First-principles data

According to DFT (r2SCAN), YZnF$_{6}$ [Fm-3m] has a color coordinate L* of 14, an a* (CIELAB colour) of 3, a color parameter b* of -29 and a CIELAB chroma C* of 29.

At the hybrid DFT (HSE06) level, Cs$_{2}$Ho$_{2}$HfS$_{6}$ [C2/m] (remark: 4f levels left out) shows a calculated minimum vertical gap between the valence and conduction bands of 3.26 eV, a calculated band gap with SOC of 2.84 eV and a calculated minimum direct band gap with spin-orbit coupling of 3.24 eV.

According to r2SCAN+U+rVV10, MnF$_{4}$ [Pnma] has a m$_{e}$*[100] of 0.63 m_e and an effective electron mass in the b direction of 38 m_e.

According to DFT (r2SCAN), L12 TaCo$_{3}$ has a Ta spin moment magnitude (with SOC) of 0.28 μ_B, a Co spin moment magnitude (with SOC) of 0.84 μ_B and a net spin moment with SOC of 1.83 μB per formula unit.

At the DFT (r2SCAN) level, AuInGa3 [P21/m] shows an electronic density of states at the Fermi level N(E$_{F}$) of 0.35 per eV per atom.

At the DFT (r2SCAN) level, Na3WO4Cl [P4/nmm] shows an avg. Bader vol. (Na) of 8.6 Å3, an avg. Bader vol. (W) of 11.9 Å3, an avg. Bader vol. (O) of 19.2 Å3 and an avg. Bader vol. (Cl) of 33.2 Å3.

According to r2SCAN+rVV10, C$_{15}$H$_{16}$O$_{4}$S [P-1] has a number of electrons in occupied 3p states per S atom of 1.4 and a sulfur 3p band centre (filled states only, valence band top at zero) of -7.66 eV.

At the DFT (r2SCAN) level, Y$_{2}$ZnAl$_{2}$ [P4/mbm] shows an imaginary part of the dielectric constant due to interband transitions at 3 eV of 10 and an imaginary part of the dielectric constant due to interband transitions at 5 eV of 8.2.

According to r2SCAN+U, AgNi$_{2}$F$_{6}$ [P-1] has a hull distance of 75 meV atom⁻¹ and a calculated density of 4.95 g/cm3.

According to DFT (r2SCAN), Ni$_{9}$IrGa$_{2}$ [P4/mmm] has a number of electrons in occupied 3d states per Ni atom of 8.8, a centre of gravity of the occupied Ni 3d states with respect to the Fermi energy of -2.18 eV, a number of electrons in occupied 5d states per Ir atom of 8.1, a centre of gravity of the occupied Ir 5d states with respect to the Fermi energy of -3.68 eV, a number of electrons in occupied 4s states per Ga atom of 1.3 and a centre of gravity of the occupied Ga 4s states with respect to the Fermi energy of -7.69 eV.

According to r2SCAN+rVV10, Tl$_{3}$Ce$_{2}$MnS$_{6}$ [C2/m] has an average volume per atom of 25.6 Å^3/atom.

At the DFT (r2SCAN) level, Bi$_{2}$Cu$_{2}$PuO$_{4}$S$_{2}$ [I4/mmm] shows a Pu spin moment magnitude (with SOC) of 3.63 μ_B and a net spin moment with SOC of 3.88 μB per formula unit.

According to DFT (r2SCAN), the 197Au Mössbauer spectrum of AuGaAl [F-43m] has a Mössbauer quadrupole splitting of gold of 0.00 mm/s.

At the r2SCAN shifted to the HSE06 gap level, Tl$_{2}$PbNpF$_{8}$ [I-4m2] shows a refractive index in the long-wavelength limit of 1.73, an optical permittivity ε$_{opt}$ of 3.00, a real refractive index (589 nm) of 1.76, a long-wavelength refractive-index anisotropy of 0.000, a birefringence at a wavelength of 589 nm of 0.000 and an Abbe value of 39.

At the r2SCAN+rVV10 level, KErIn2I6 [R3] shows a conduction-band effective mass parallel to the ab plane of 2.4 m_e and an electron effective mass along c of 1.6 m_e.

At the DFT (r2SCAN) level, Th6Mn23-type Lu$_{6}$Fe$_{23}$ shows an avg. Bader charge (Lu) of 1.38 e and an avg. Bader charge (Fe) of -0.36 e.